Within r²SCAN+rVV10, perovskite-type GdRh₃B is found to have a shear modulus μ of 92 GPa and an E-modulus of 240 GPa. Hf₅N₄ (I4/m, No. 87) was studied in DFT (r2SCAN), where its shear modulus μ equals 129 GPa and its E-modulus equals 329 GPa. VMoSi4 (P2) was studied in DFT (r2SCAN), where its shear modulus μ equals 166 GPa and its E-modulus equals 393 GPa. TlAgTe (I4/m, No. 87) was studied in r²SCAN+rVV10, where its shear modulus μ equals 10 GPa and its E-modulus equals 28 GPa. antiperovskite Nd₃AlC was studied in DFT (r2SCAN), where its shear modulus μ equals 48 GPa and its E-modulus equals 117 GPa. LaMnGe₂ (Cmcm, No. 63) was studied in DFT (r2SCAN), where its shear modulus μ equals 41 GPa and its E-modulus equals 103 GPa. Within DFT (r2SCAN), SnO(SO₄) (C2/c, No. 15) is found to have a shear modulus μ of 32 GPa and an E-modulus of 83 GPa. La₅IrSe₄ (I4/m, No. 87) was studied in DFT (r2SCAN), where its shear modulus μ equals 27 GPa and its E-modulus equals 70 GPa. Ir₂Cu (P3̄m1, No. 164) was studied in DFT (r2SCAN), where its shear modulus μ equals 146 GPa and its E-modulus equals 375 GPa. Within DFT (r2SCAN), RbRuS₂ (C2/c, No. 15) is found to have a shear modulus μ of 13 GPa and an E-modulus of 33 GPa. Within DFT (r2SCAN), Zr₄N₃ (C2/m, No. 12) is found to have a shear modulus μ of 111 GPa and an E-modulus of 283 GPa. HoNiIr (Imma, No. 74) was studied in DFT (r2SCAN), where its shear modulus μ equals 67 GPa and its E-modulus equals 179 GPa. Ni2Rh3 (C2/m) was studied in DFT (r2SCAN), where its shear modulus μ equals 112 GPa and its E-modulus equals 289 GPa. Within r²SCAN+rVV10, Re2O5(SO4)2 (Pba2) is found to have a shear modulus μ of 19 GPa and an E-modulus of 45 GPa. Within DFT (r2SCAN), Ti₇Sn₄ (Pm, No. 6) is found to have a shear modulus μ of 56 GPa and an E-modulus of 141 GPa. Within r²SCAN+rVV10, Na₂Zn₂Se₃ (C2/c, No. 15) is found to have a shear modulus μ of 19 GPa and an E-modulus of 49 GPa. Within DFT (r2SCAN), ZrTa₂C (Cmmm, No. 65) is found to have a shear modulus μ of 57 GPa and an E-modulus of 156 GPa. Cu2CdSnTe2S2 (C2) was studied in DFT (r2SCAN), where its shear modulus μ equals 23 GPa and its E-modulus equals 60 GPa. Sc₂Ir₂Al (Immm, No. 71) was studied in DFT (r2SCAN), where its shear modulus μ equals 50 GPa and its E-modulus equals 136 GPa. Within DFT (r2SCAN), HT-TiPtGe (Pnma, No. 62) is found to have a shear modulus μ of 80 GPa and an E-modulus of 211 GPa. W17O47 (P2/m) was studied in DFT (r2SCAN), where its shear modulus μ equals 92 GPa and its E-modulus equals 236 GPa. Sr2Pb (Pnma) was studied in DFT (r2SCAN), where its shear modulus μ equals 15 GPa and its E-modulus equals 38 GPa. La₃Pt₈Ga₃ (Immm, No. 71) was studied in r²SCAN+rVV10, where its shear modulus μ equals 29 GPa and its E-modulus equals 81 GPa. Within r²SCAN+rVV10, rocksalt LaS is found to have a shear modulus μ of 43 GPa and an E-modulus of 110 GPa. V3Sb4 (C2/m) was studied in DFT (PBEsol), where its shear modulus μ equals 61 GPa and its E-modulus equals 153 GPa. L12 Ni3Sn (Pm-3m) was studied in DFT (r2SCAN), where its shear modulus μ equals 86 GPa and its E-modulus equals 223 GPa. Within DFT (r2SCAN), Fe4GaAl3 (Pmmm) is found to have a shear modulus μ of 81 GPa and an E-modulus of 204 GPa. Within r²SCAN+rVV10, Sc₃Ni₂Ir (P3̄m1, No. 164) is found to have a shear modulus μ of 56 GPa and an E-modulus of 147 GPa. Within DFT (r2SCAN), Zr₃BS₃ (P2₁/m, No. 11) is found to have a shear modulus μ of 63 GPa and an E-modulus of 153 GPa. Ru2CrGe (Fm-3m) was studied in DFT (r2SCAN), where its shear modulus μ equals 149 GPa and its E-modulus equals 372 GPa. Within DFT (r2SCAN), Pr₃Ni₂Sn₇ (Cmmm, No. 65) is found to have a shear modulus μ of 42 GPa and an E-modulus of 107 GPa. WCu63 (Fm-3m) was studied in DFT (r2SCAN), where its shear modulus μ equals 57 GPa and its E-modulus equals 152 GPa.